Computed values

Experiment gives BaTiO3 (Pm-3m) a Young's modulus of 120 GPa (cubic, ceramic, above Tc), a C11 of 214 GPa (cubic), a C12 of 140 GPa (cubic) and a C44 of 119 GPa (cubic). Experiment gives BaTiO3 (tetragonal, P4mm) a shear modulus of 67 GPa (293 K, polycrystal average from single-crystal data). With DFT-LDA, we obtain for cubic perovskite BaTiO3 a shear modulus (Hill average) of 124.6 GPa, a Young's modulus (Hill average) of 308.0 GPa, an elastic constant C11 of 348.6 GPa, an elastic constant C12 of 117.7 GPa and an elastic constant C44 of 131.0 GPa.
With PET-OMAD-S+D3(BJ) (machine-learned potential), we obtain for PbSi5N8 (Pm) a shear modulus (Hill average) of 86.79 GPa, a Young's modulus (Hill average) of 220.7 GPa, a Poisson's ratio (Hill average) of 0.272, a longitudinal speed of sound in a polycrystal of 7.530 km/s, a transverse speed of sound in a polycrystal of 4.216 km/s and an elastic Debye temperature of 625.1 K.
With SevenNet-l3i5 (machine-learned potential), we obtain for Y2GaVO7 (Cm) a shear modulus (Hill average) of 36.56 GPa, a Young's modulus (Hill average) of 98.59 GPa, a Poisson's ratio (Hill average) of 0.348, a longitudinal speed of sound in a polycrystal of 6.154 km/s, a transverse speed of sound in a polycrystal of 2.970 km/s and an elastic Debye temperature of 403.5 K.
Calculations on AlTaCSi (R3m) with PET-OMat-S (machine-learned potential) yield a shear modulus (Hill average) of 82.96 GPa, a Young's modulus (Hill average) of 212.3 GPa, an elastic constant C11 of 282.9 GPa, an elastic constant C12 of 110.3 GPa, an elastic constant C13 of 92.18 GPa and an elastic constant C33 of 289.5 GPa.
With DFT (PBEsol), we obtain for ordered ZnS0.5Te0.5 (P3m1) a shear modulus (Hill average) of 27.07 GPa, a Young's modulus (Hill average) of 70.66 GPa, an elastic constant C11 of 98.24 GPa, an elastic constant C12 of 43.47 GPa and an elastic constant C13 of 36.51 GPa.
With DFT (PBE), we obtain for zinc-blende MgTe a shear modulus (Hill average) of 12.51 GPa, a Young's modulus (Hill average) of 33.44 GPa, an elastic constant C11 of 44.31 GPa, an elastic constant C12 of 28.92 GPa and an elastic constant C44 of 17.33 GPa.
Experimentally, unstrained CdTe (F-43m) has a shear modulus of 14.2 GPa and a Young's modulus of 37.3 GPa. Experimentally, unstrained CdTe (cubic, F-43m) has a C11 of 53.5 GPa and a C44 of 19.57 GPa (single crystal, 77 K, constant electric field). Experimentally, unstrained CdTe (zincblende, F-43m) has a C12 of 38.4 GPa. Calculations on zinc-blende CdTe (F-43m) (on the lattice of HgTe) with DFT-LDA yield a shear modulus (Hill average) of 15.52 GPa, a Young's modulus (Hill average) of 41.61 GPa, an elastic constant C11 of 56.06 GPa, an elastic constant C12 of 37.21 GPa and an elastic constant C44 of 21.68 GPa.
Calculations on Sc6VTe2 (P-62m) with MACE-MPA-0 (machine-learned potential) yield a shear modulus (Hill average) of 27.84 GPa, a Young's modulus (Hill average) of 72.51 GPa, an elastic constant C11 of 89.01 GPa, an elastic constant C12 of 47.15 GPa, an elastic constant C13 of 47.96 GPa and an elastic constant C33 of 86.32 GPa.
With PET-OMat-S (machine-learned potential), we obtain for WCoNi2Si8 (P4mm) a shear modulus (Hill average) of 73.21 GPa, a Young's modulus (Hill average) of 191.3 GPa, an elastic constant C11 of 243.5 GPa, an elastic constant C12 of 109.0 GPa, an elastic constant C13 of 136.0 GPa and an elastic constant C33 of 232.6 GPa.
Calculations on Ge3C (P-4m2) with PET-OMAD-S (machine-learned potential) yield a shear modulus (Hill average) of 57.45 GPa, a Young's modulus (Hill average) of 145.4 GPa, an elastic constant C11 of 168.7 GPa, an elastic constant C12 of 61.90 GPa, an elastic constant C13 of 74.50 GPa and an elastic constant C33 of 170.9 GPa.
With PET-OMAD-S (machine-learned potential), we obtain for Sr2HgH6 (I4/mmm) a shear modulus (Hill average) of 19.88 GPa, a Young's modulus (Hill average) of 50.97 GPa, an elastic constant C11 of 74.74 GPa, an elastic constant C12 of 9.56 GPa, an elastic constant C13 of 30.53 GPa and an elastic constant C33 of 59.83 GPa.
Calculations on CsRbSCl6 (P42/mmc) with PET-MAD-S 1.6 (machine-learned potential) yield a shear modulus (Hill average) of 7.95 GPa, a Young's modulus (Hill average) of 19.74 GPa, a highest zone-centre vibration of the computed cell of 361.1 cm⁻¹, an energy relative to the F-43m order of -0.736 meV/atom, a Poisson's ratio (Hill average) of 0.242 and a longitudinal speed of sound in a polycrystal of 2.806 km/s.
Calculations on Pb2MgS3 (P-3m1) with PET-MAD-S 1.6 (machine-learned potential) yield a shear modulus (Hill average) of 32.08 GPa, a Young's modulus (Hill average) of 82.05 GPa, an elastic constant C11 of 92.71 GPa, an elastic constant C12 of 39.70 GPa, an elastic constant C13 of 46.48 GPa and an elastic constant C33 of 109.0 GPa.
Calculations on Hf4AgCu (C2/m) with MACE-MPA-0 (machine-learned potential) yield a shear modulus (Hill average) of 60.37 GPa and a Young's modulus (Hill average) of 156.3 GPa.
Calculations on Sr2ZrTiO6 (Fm-3m) with DFT (PBEsol) yield a shear modulus (Hill average) of 100.2 GPa, a Young's modulus (Hill average) of 252.4 GPa, an energy relative to the I4/m structure of 15.32 meV/atom, a Poisson's ratio (Hill average) of 0.259 and a longitudinal speed of sound in a polycrystal of 7.644 km/s.
Calculations on ordered In0.2Ga0.2Al0.6N (R3m) with MACE-MPA-0 (machine-learned potential) yield a shear modulus (Hill average) of 91.22 GPa, a Young's modulus (Hill average) of 232.9 GPa, an elastic constant C11 of 320.6 GPa, an elastic constant C12 of 106.7 GPa, an elastic constant C13 of 81.43 GPa and an elastic constant C33 of 385.8 GPa.
With MACE-MPA-0+D3(BJ) (machine-learned potential), we obtain for ordered Cs0.5Rb0.5AuO2 (Amm2) (remark: doubtful: it relaxed to a cell whose proportions differ from the given one's by over 8%) a shear modulus (Hill average) of 15.23 GPa, a Young's modulus (Hill average) of 40.03 GPa, a Poisson's ratio (Hill average) of 0.314, a longitudinal speed of sound in a polycrystal of 3.039 km/s, a transverse speed of sound in a polycrystal of 1.582 km/s and an elastic Debye temperature of 185.2 K.
Calculations on Pd6Ge2Si (P-6) with PET-MAD-S 1.6 (machine-learned potential) yield a shear modulus (Hill average) of 36.23 GPa, a Young's modulus (Hill average) of 100.9 GPa, an elastic constant C11 of 207.5 GPa, an elastic constant C12 of 143.6 GPa, an elastic constant C13 of 144.2 GPa and an elastic constant C33 of 156.7 GPa.
With DFT (PBE), we obtain for RuAsP (Pmn21) a shear modulus (Hill average) of 119.5 GPa, a Young's modulus (Hill average) of 289.6 GPa, a Poisson's ratio (Hill average) of 0.212, a longitudinal speed of sound in a polycrystal of 6.742 km/s and a transverse speed of sound in a polycrystal of 4.077 km/s.
With PBE+D3(BJ), we obtain for beta-In2Se3 a shear modulus (Hill average) of 21.34 GPa, a Young's modulus (Hill average) of 54.38 GPa, an elastic constant C11 of 97.23 GPa, an elastic constant C12 of 35.54 GPa, an elastic constant C13 of 22.42 GPa and an elastic constant C33 of 42.41 GPa.
With MACE-MPA-0 (machine-learned potential), we obtain for Y2PN (P4/mmm) a shear modulus (Hill average) of 73.14 GPa, a Young's modulus (Hill average) of 179.4 GPa, an elastic constant C11 of 200.2 GPa, an elastic constant C12 of 73.19 GPa, an elastic constant C13 of 50.78 GPa and an elastic constant C33 of 235.3 GPa.
With DFT (PBE), we obtain for HgSiNSb (P3m1) a shear modulus (Hill average) of 23.90 GPa, a Young's modulus (Hill average) of 63.32 GPa, an elastic constant C11 of 100.5 GPa, an elastic constant C12 of 41.10 GPa, an elastic constant C13 of 29.73 GPa and an elastic constant C33 of 143.6 GPa.
With PET-OMat-S (machine-learned potential), we obtain for PbAs2O6 (P-31m) a shear modulus (Hill average) of 55.34 GPa, a Young's modulus (Hill average) of 142.9 GPa, an elastic constant C11 of 252.5 GPa, an elastic constant C12 of 101.8 GPa, an elastic constant C13 of 56.64 GPa and an elastic constant C33 of 147.1 GPa.
With PET-OMAD-S+D3(BJ) (machine-learned potential), we obtain for InSb3S6 (R3m) a shear modulus (Hill average) of 23.07 GPa, a Young's modulus (Hill average) of 59.59 GPa and a Poisson's ratio (Hill average) of 0.291.